DFT results

LDA predicts that aluminum-doped tetragonal ZrO₂ (P42/nmc), 6.25% of cation sites, with O vacancies on 1.56% (compensating) plus 1.56% (uncompensated) of O sites (zero external stress, random alloy modelled by one Zr₃₀Al₂O₆₂ SQS) (remark: not checked against measurements) has a mean optical dielectric constant of 5.77.

r2SCAN+rVV10 predicts that Pca2₁ ZrO₂ with 9.38% Pb on cation sites, compensated by vacancies on 4.69% of O sites (zero external stress, random alloy modelled by one Zr₂₉Pb₃O₆₁ SQS) (remark: not checked against measurements) has a mean optical dielectric constant of 5.19.

HSE06 predicts that polar orthorhombic (Pca21) HfO2 with Y on 6.25% of the cation sites, Ti on 3.12% of the cation sites and compensating vacancies on 1.56% of the O sites (stress-free, one quasi-random Hf29Y2TiO63 cell) (remark: not checked against measurements) has a mean optical dielectric constant of 4.39.

PBEsol gives Ba-doped tetragonal (P42/nmc) ZrO₂ with Ba on 3.12% of cation sites and compensating vacancies on 1.56% of O sites (film constrained in plane to the (111) net of the polar phase, biaxially strained by -3%, own lowest-energy orientation, alloy modeled by one Zr₃₁BaO₆₃ SQS) (remark: not checked against measurements; the tetragonal cell is distorted, and is tetragonal only on average) a mean optical dielectric constant of 5.33.

PBEsol gives tetragonal (P42/nmc) ZrO2 with La on 6.25% of the cation sites and Ta on 6.25% of the cation sites (clamped to the polar phase's (001) plane at 0% biaxial strain, in its own lowest orientation, one quasi-random Zr28La2Ta2O64 cell) (remark: not checked against measurements) a mean optical dielectric constant of 5.53.

HSE06 gives polar orthorhombic (Pca21) HfO2 with Y on 12.5% of the cation sites, Si on 6.25% of the cation sites and compensating vacancies on 3.12% of the O sites (stress-free, one quasi-random Hf26Y4Si2O62 cell) (remark: not checked against measurements; the polar phase is strongly distorted) a mean optical dielectric constant of 4.14.

LDA gives tetragonal (P42/nmc) ZrO2 with Ga on 6.25% of the cation sites and compensating vacancies on 1.56% of the O sites (clamped to the polar phase's (001) plane at +1% biaxial strain, in its own lowest orientation, one quasi-random Zr30Ga2O63 cell) (remark: not checked against measurements) a mean optical dielectric constant of 5.42.

r2SCAN gives P21/c Hf₀.₅Zr₀.₅O₂ co-doped with 3.12% La and 3.12% Gd on the cation sublattice, charge-compensated by vacancies on 1.56% of O sites (zero external stress, random alloy modelled by one Hf₁₅Zr₁₅LaGdO₆₃ SQS) (remark: not checked against measurements) a mean optical dielectric constant of 4.66.